harmonic transition-state theory on RPBE//rev-vdW-DF2 predicts that the reaction Rh(acac)(CO)2* → Rh(CO)2* + acac* on Rh(100) (acac: acetylacetonate) has a 200 °C forward rate constant, log10(k/s⁻¹) of 5.7, a 300 °C forward rate constant, log10(k/s⁻¹) of 7.2, a 400 °C forward rate constant, log10(k/s⁻¹) of 8.2, a base-10 logarithm of the per-site reverse rate constant in s⁻¹ at 300 °C and unit coverages of 5.3 and a log10 of the reactive uptake coefficient per gas-surface collision at T = 300 °C of -1.1. rev-vdW-DF2 predicts that the reaction CH3OH* → CH2OH* + H* on Si-terminated HfSi(210) (axes b < c < a) (remark: this method missed its lab check) has a forward barrier E$_a$,fwd, referenced to the adsorbed reactant of 1.37 eV and a TS energy vs. gas-phase reactant of 0.22 eV. DFT (LDA) gives an α-In$_2$Se$_3$-type monolayer of In$_2$SSe$_2$ (S-In-Se-In-Se from the bottom) (relaxation started from the polar configuration with the tetrahedral metal site below the octahedral one) (remark: not checked against measurements; another form is lower than the polar one) a VBM relative to the vacuum level above of -6.383 eV and a conduction band edge with respect to the vacuum level above the slab of -5.933 eV. optB88-vdW on rev-vdW-DF2 geometries predicts that an ordered monolayer of the thiol C4H10S (R-SH → RS* + ½ H2, R = butyl) on pristine (111) facet of Al (3.63 molecules per square nanometre, with 1 in the computational cell) (remark: not checked against measurements; noisy by about 0.05 eV) has a substrate workfunction (WF) before SAM deposition of 4.23 eV. DFT-HSE06 gives the (F$_{O}$–H$_{i}$) defect complex in MgO (charge +1, spin 1/2, about C3v symmetry, nucleus: O with 1 H at 1.92 Å and 6 Mg at 2.08 to 2.16 Å, 1.92 Å from the atom with the most spin, mean of 3 alike) (remark: this charge is never the stable one) a smallest-magnitude principal value of the ¹⁷O hyperfine tensor of -56.0 MHz, a ¹⁷O A-tensor eigenvalue of intermediate magnitude of -56.0 MHz, a ¹⁷O principal hyperfine coupling constant (largest in magnitude) of -122 MHz and an A$_{iso}$^core(¹⁷O) of 17.7 MHz. r2SCAN+rVV10 gives the ligand transfer F* + NbCl5 → Cl* + NbFCl4, which hands Cl to a top La atom (originally bonded to 9 F) on (0001) surface of LaF$_3$ (A = 1.33 nm² per surface cell) (remark: not checked against measurements) an adsorption energy before reaction (negative if bound) of -1.77 eV, a ΔE$_{rxn}$ (separated reactants → separated products) of -0.40 eV, a reaction energy to the adsorbed products, referenced to the separated reactants, excluding desorption of -1.09 eV and a desorption energy of the volatile product of 0.69 eV. optB88-vdW//rev-vdW-DF2 gives the dissociation of adsorbed CH$_3$N into adsorbed CH$_2$N and H on the Si/Ti-terminated Ti$_5$Si$_3$(0001) surface (remark: the same calculation in rev-vdW-DF2 missed its lab check; the program warned about an electronic state) a forward barrier E$_a$,fwd, referenced to the adsorbed reactant of 0.85 eV. r2SCAN on r2SCAN+rVV10 geometries predicts that a surface N atom (bonded to H and 2 Hf, and to Cl of the adsorbate; level with the adsorbate-free surface's top heavy atom) beside reacted Cl2 (split into Cl (on Hf) and Cl (on N)) on aminated (001) surface of monoclinic HfO$_2$ with 3.8 bridging NH$_2$ and 3.8 bridging OH groups per nm² (surface concentration Γ = 0.95 nm⁻²) (remark: the surface is metastable, as it has a lower form; other products may be lower) has a Q$_{Bader}$ of N (ground state) of -1.04 e and a Bader charge of N with the core hole (hole charge included) of -1.00 e. RPBE//r2SCAN+rVV10 predicts that the etch step (*NH)SiF(CH3)2 + HF(g) + NH3(g) → *NH2 + NH3(g) + SiF2(CH3)2(g) (HF breaking the last Si-N back bond, with NH3 as the proton's relay) on α-cristobalite SiO2(101) with 4.9 single silanols per nm² (1.63 nm² cell) (remark: r2SCAN+rVV10 missed its lab check on barriers; a higher saddle may lie on the way; a proton is already shared or passed in the adsorbed state) has an E$_a$ (from the adsorbed state) of 0.80 eV and an effective activation energy E$_a$,eff (largest rise from any state to any subsequent state, desorption included) of 0.80 eV. ωB97M-V/SMD//B3LYP-D4 gives the attack of HF on SiF$_3$-OSn(OH)$_3$ (a cluster representing tin silicate) that breaks the Si–O bond in water (plus 3 explicit H2O, etchant conc. 1 M, proceeding associatively) (remark: this method missed its lab check; includes the metal's uptake of water; the metal may hold too few waters; forms with a further bridge, which can be much lower, were left out) a relative Gibbs energy of the pre-reactive complex (25 °C, separated reactants as zero) of -43.5 kJ/mol, a relative Gibbs energy of TS1 (Si-F bond forming and H transfer, 25 °C, separated reactants taken as zero) of -26.8 kJ/mol, a free-energy difference at 25 °C (first intermediate, an adduct, minus separated reactants) of -52.3 kJ/mol, a ΔG‡ of TS2 (2 H transfers) measured from the separated reactants at 25 °C of -29.1 kJ/mol, a relative free energy at 25 °C of the adduct formed as the second intermediate, with the sum of the isolated reactants set to zero of -45.5 kJ/mol and a ΔG(isolated reactants → TS3) at 25 °C with the Si-O bond forming in TS3 of -34.5 kJ/mol. harmonic transition-state theory on r2SCAN+rVV10//rev-vdW-DF2 predicts that the reaction Al(Me-amd)(CH3)2* → Al(Me-amd)(CH3)* + CH3* on Al/Cu-terminated θ-CuAl2(101) (Me-amd: N,N'-dimethylacetamidinate) (remark: the same calculation in rev-vdW-DF2 missed its lab check on barriers) has a 200 °C forward rate constant, log10(k/s⁻¹) of 11.2, a 300 °C forward rate constant, log10(k/s⁻¹) of 11.4, a 400 °C forward rate constant, log10(k/s⁻¹) of 11.6, a base-10 logarithm of the per-site reverse rate constant in s⁻¹ at 300 °C and unit coverages of 7.1 and a log10 of the reactive uptake coefficient per gas-surface collision at T = 300 °C of 0.0. LAK ΔSCF on r2SCAN geometries gives a Ga atom (with a share of the trapped electrons; neighbours O at 1.86, 1.88 and 1.89 Å; nearest metal In at 2.74 Å; 1.31 Å from the defect) at an O vacancy with one H 3.6 Å away (charge -1; as H on metal; the missing O was bonded to 3 In and 1 Ga; the metals nearest to the vacant site are Ga at 1.3 Å, In at 1.7 Å, In at 2.6 Å, In at 2.6 Å and In at 3.7 Å) in non-crystalline In-Ga oxide of metal composition In:Ga = 3:1 (remark: not checked against measurements; a learned potential made the glass; metals trap two of the electrons, and in HSE06 such forms are almost never as stable as charge +1; without the cell's charged background, about 0.2 eV higher per unit of positive charge) a core-electron binding energy shift ΔCEBE of Ga 2p from the Ga mean in the defect-free film of -0.14 eV. r2SCAN+rVV10 predicts that Co impurity at the coincidence-matched Mo(110)/bilayer-graphene heterointerface (solute density one per 1.12 nm², 16:22 coincidence cell, 6.2° rotation, graphene strained by -0.1% and -2.6%) (remark: not checked against measurements; an idealized interface, with no sites tried inside the graphene) has a segregation energy at the preferred site with respect to the substitutional position in bulk Mo (negative = exothermic) of -0.59 eV. ωB97M-V/SMD//B3LYP-D4 predicts that H$_3$PO$_4$ attack on the Hf-O bond of the cluster Hf(OH)$_3$-OZr(OH)$_3$ representing doped or mixed HfO$_2$, aqueous phase (3 extra explicit H2O, [etchant] = 1 M, incoming ligand coordinates to the metal first) (remark: this method missed its lab check; the metal has fewer neighbors than in many solids, so may react far more easily than its film; the metal may hold too few waters; ωB97M-V's barriers on metals are below measured ones; forms with a further bridge, which can be much lower, were left out) has a Gibbs free energy of activation ΔG‡ at 25 °C for the greatest climb from the reactants or any previously reached minimum (whether or not on the path) of 59.0 kJ/mol and a log10 k (Eyring, per bond, k in s⁻¹, 25 °C, 1 M etchant) of 2.5. DFT-HSE06 gives a-In-Ga-Zn-O (In:Ga:Zn = 4:1:1) containing an O_i defect (at a site where it rests at charge 0 as a peroxide ion, with O bonded to Ga at 2.00 Å, In at 2.26 Å, Zn at 2.30 Å, and O bonded to Zn at 1.99 Å, Ga at 2.03 Å, In at 2.28 Å, Fermi level at the conduction band minimum, against ½O2) (remark: a learned potential made the glass; not checked against measurements, and a related check on crystals missed; a single hole may be bound too weakly; one site in one model; includes a lasting rearrangement of the glass) a defect formation energy, q = -1 of 0.08 eV. r2SCAN molecular dynamics gives one impact of a neutral 5 eV Cl atom on free sheet of graphene (incident along the normal, aimed at a point 0.1 Å from the highest C atom, on a line that passes 0.10 Å from C at the top and 1.36 Å from C at the top, slab at 0 K, depths below the host's highest atom, negative above it) (remark: one trajectory, not a mean) an E$_{kin}$ of the projectile at 104.2 fs of 1.04 eV. RPBE//r2SCAN+rVV10 predicts that the reaction O-H* + In(EtCp) → O-In* + EtCpH (first ligand exchange) on hydroxylated bixbyite In$_2$O$_3$(111) with 3.4×10¹⁴ cm⁻² bridging OH groups (lateral cell area of 1.78 nm²) (remark: r2SCAN+rVV10 missed its lab check on barriers; a higher saddle may lie on the way) has an E$_a$ from the adsorbed state of 1.59 eV, an E$_{TS}$ − E(separated reactants) of 1.07 eV, a reverse barrier height with respect to the products in their adsorbed state of 0.27 eV and an E$_a$,overall incl. desorption (largest energy increase from any state to a later one) of 1.59 eV. optB86b-vdW on r2SCAN geometries predicts that yttrium diffusing by the vacancy mechanism in ZrB$_2$ in P6/mmm (substitutional on the Zr site, paired with V_Zr) (remark: the same calculation in r2SCAN missed its lab check; may not be converged with the cell's size) has an extrinsic diffusion activation energy (fixed vacancy concentration) of 6.08 eV. B3LYP-D4/C-PCM with no outer waters predicts that the aqueous [VO(C$_5$H$_7$O$_2$)(H$_2$O)$_3$]⁺ ion (distorted octahedral, doublet, ligand bound by 2 carbonyl O; ligand, in any protonation state: acetylacetonate) has a shortest bond length from V to the ligand's carbonyl O of 1.949 Å, a longest bond length from V to the ligand's carbonyl O of 1.956 Å, a V–oxo bond length of 1.589 angstrom, a shortest vanadium–water bond length of 2.090 angstrom and a longest V–O(H2O) bond of 2.311 angstrom. DFT-r2SCAN gives a Ga atom (bonded to 4 O; 3.84 Å from the defect) at interstitial H (charge +1; as a hydroxyl; nearest metals Ga at 2.4 Å, In at 2.6 Å, Ga at 2.7 Å, Ga at 2.9 Å and Ga at 3.0 Å) in amorphous In-Ga oxide (In:Ga = 1:5) (remark: such values missed their lab check; a learned potential made the glass) a quadrupole interaction constant C_Q of the ⁷¹Ga nucleus of 11.4 MHz and a quadrupole asymmetry parameter η of 0.12. PBEsol ΔSCF on r2SCAN+rVV10 geometries predicts that a Zr atom (bonded to 4 Cl, and to 3 O of the surface) of intact adsorbed ZrCl4 on OH/H$_2$O-terminated AlN(0001) (3:1, one adsorbate on each top Al atom) (surface concentration Γ = 1.00 nm⁻²) (remark: its lab check passed, but had no case like this; the slab has an unscreened polarization field; the surface is metastable, as it has a lower form; partly dissociated, with a bond stretched by over 18%; the slab's own field lowers the top's lines by roughly 0.55 eV against the substrate's; its calibration, in a metal, may not carry over; a bond of the surface opens; less sure for a transition metal in a compound) has a Zr 3d5/2 BE (vs. E$_{vac}$ of the adsorbate-free surface, one-point calibration to experiment) of 186.71 eV. rev-vdW-DF2 predicts that one In atom filling a single Si vacancy in the uppermost plane of the Co/Si-terminated CoSi$_2$ (110) facet (remark: this method missed its lab check on pure metals) has a substitution energy of In for Si (In referenced to gas-phase InH$_3$ minus 3/2 H$_2$, Si to solid Si) of -1.86 eV and an impurity segregation energy, E(this site) − E(same site type 3.8 Å deep) of -1.65 eV. r2SCAN with semicore states predicts that an O atom (bonded to 2 In and 2 Zn at 1.97 to 2.19 Å) in amorphous InGaZnO_x (In/Ga/Zn molar ratio 5/1/3) (defect-free, melt-quenched sample 5) (remark: such values missed their lab check; a learned potential made the glass) has a NQCC C_Q for ¹⁷O of 2.82 MHz. DFT-PBEsol predicts that Fe in Im-3m (in shear on (123) along [11-1], other stresses relaxed) has a total magnetization per 1-atom cell under 17.5% shear strain of 2.19 μB, a total magnetization per 1-atom cell under 19.5% shear strain of 2.19 μB, a total magnetization per 1-atom cell under 21% shear strain of 2.2 μB, a total magnetization per 1-atom cell under 21.9% shear strain of 2.2 μB, a total magnetization per 1-atom cell under 22.8% shear strain of 2.2 μB and a total magnetization per 1-atom cell under 24.5% shear strain of 2.21 μB. harmonic transition-state theory on r2SCAN+rVV10//rev-vdW-DF2 predicts that the reaction SiH3Cl* → SiH3* + Cl* on Si-terminated NiSi2(111) precovered with 1.7 PF3 per nm² (1.15 nm² cell) (remark: the same calculation in rev-vdW-DF2 missed its lab check on clean surfaces' barriers; an adsorbed state may be short-lived; only an estimate, as no saddle converged) has a base-10 logarithm of the per-site reverse rate constant in s⁻¹ at 300 °C and unit coverages of -2.4. ωB97M-V//r2SCAN+rVV10 predicts that the ligand transfer F* + AlCl(CH3)2 → CH3* + AlFCl(CH3), which hands CH3 to a top Al atom (originally bonded to 6 F; already with 1 CH3 in place of as many F) on α-AlF$_3$(01$\bar{1}$2) at the hexacoordinated surface site (A = 1.92 nm² per surface cell) (remark: r2SCAN+rVV10 missed its lab check on barriers; a lower path may exist; the product has a lower form) has an E$_a$,overall (largest rise from any state to a later one, incl. desorption) of 4.26 eV. DFT-r2SCAN predicts that Zn-doped InAlP$_2$ (P-4m2, 6.25% of Al sites substituted, 6.8×10²⁰ cm⁻³) (ordered alloy phase, periodic dopants in the neutral charge state, undoped r2SCAN lattice vectors, spin-orbit effects omitted) (remark: not checked against measurements) has a penetration of the Fermi level into the valence band of the impurity-free host with as many holes in a uniform negative background of 0.211 eV. LAK on r2SCAN geometries gives a Ga atom (bonded to 4 O; 3.40 Å from the defect) at interstitial H (charge -1; as H on metal; nearest metals Ga at 1.6 Å, Zn at 2.1 Å, Ga at 2.9 Å, Zn at 3.0 Å and Zn at 3.3 Å) in non-crystalline Ga-Zn oxide of metal composition Ga:Zn = 1:1 (remark: such values missed their lab check; a learned potential made the glass; usually not the lowest form at this charge) a quadrupole interaction constant C_Q of the ⁷¹Ga nucleus of 7.9 MHz. RPBE on rescaled r2SCAN geometries gives a freestanding 1.09-nm-thick (112)-oriented thin film of NbP in I4$_1$md (10 atomic layers thick, different top and bottom surfaces, ordered adsorption of Cl (3.4 atoms/nm²) on the Nb-terminated top only, conduction along [11$\bar{1}$] at 300 K) (remark: not checked against measurements; functionals differ widely on its moments) a ballistic conductance divided by width (G$_b$/W) of 2.34 G₀/nm, a ballistic conductance per unit area of 0.165 ×10¹⁵ S/m², an area-normalized ballistic conductance relative to bulk of 4.47, a σ/σ$_{bulk}$ (same constant τ) of 2.47, a percentage of ballistic conductance carried by majority-spin electrons of 58 % and a ballistic conductance normalised by that of the bare film for the same transport direction of 1.02. r2SCAN ΔSCF on r2SCAN+rVV10 geometries predicts that a surface Zn atom (bonded to 3 O, and to Cl of the adsorbate; 1.3 Å below the adsorbate-free surface's top heavy atom) beside the adsorbed product of the step O-H* + GaCl3 → O-GaCl2* + HCl on (0001) face of wurtzite-structure ZnO after hydroxylation, carrying 5.6 OH bridges per nm² (surface concentration Γ = 0.92 nm⁻²) (remark: its lab check passed, but had no case like this; the slab has an unscreened polarization field; the product may have lower forms) has a final-state component of the Zn 2p3/2 CLS (referenced to the substrate line) of 0.07 eV. DD-PBE0 on HSE06 geometries gives the (Cl$_{C}$–Ti$_{Si}$) defect complex in 4H-SiC in P6$_3$mc (4H, charge state +2, S = 1/2, C(k) and Si(k) sites, approx. Cs symmetry) a combined contribution of all carbon atoms to the net spin magnetisation of 0.13 electrons, a combined contribution of all chlorine atoms to the net spin magnetisation of 0.03 electrons, a combined contribution of all silicon atoms to the net spin magnetisation of 0.13 electrons and a combined contribution of all titanium atoms to the net spin magnetisation of 0.70 electrons. r2SCAN with semicore states gives an In atom (bonded to 5 O at 2.06 to 2.21 Å) in non-crystalline In-Ga oxide of metal composition In:Ga = 1:2 (defect-free, melt-quenched sample 3) (remark: such values missed their lab check, which had only other elements; a learned potential made the glass) an indium-115 quadrupolar coupling C_Q of -135 MHz.